First-principles data

GaAlIr2Te8 (space group P2/m) by r2SCAN+rVV10 => net magnetic moment μ 0.00 μB/atom
Bi2CuO4 (space group P4/ncc), (112) surface by r2SCAN meta-GGA => surface formation energy 0.60 J/m2
Li2Y2Zr5N8 (space group P-3m1) by r2SCAN meta-GGA => V/N 12.1 Å³ per atom
delafossite CuGaO₂ (space group R3̄m) by r2SCAN meta-GGA => ΔHf -1.50 eV per atom
I₂O₆Zn(110) (space group Pa3̄) by r2SCAN meta-GGA (remark: perhaps lowered by a distortion) => surface formation energy 0.31 J/m2
CaCo2Si2 (space group I4/mmm) by r2SCAN meta-GGA => ρ 4.81 g cm⁻³, E_compound − E_competing phases -48 meV atom⁻¹, E_coh 4.72 eV per atom, density of states at the Fermi level 0.32 per eV per atom
Ge₃O₁₆Ti₃Zn₄ (space group R32) by DD-RSH-CAM with spin-orbit coupling => calculated excess of the smallest direct bandgap over the fundamental bandgap at the DD-RSH-CAM level 0.03 eV
AlAs₂Cu₅KNi (space group R3m) by r2SCAN meta-GGA => ρ 6.19 g cm⁻³, E_compound − E_competing phases 34 meV atom⁻¹, E_coh 3.69 eV per atom, density of states at the Fermi level 0.22 per eV per atom